Computed values

AuIrTe4 (P2/m) was studied in r2SCAN+rVV10, where its Ir quadrupolar coupling constant CQ (absolute value) equals 153 MHz and its highest ν_NQR(Ir) equals 77.8 MHz.
SrMg2PtAu (I4mm) was studied in r2SCAN, where its Au quadrupolar coupling constant CQ (absolute value) equals 350 MHz and its highest ν_NQR(Au) equals 175 MHz.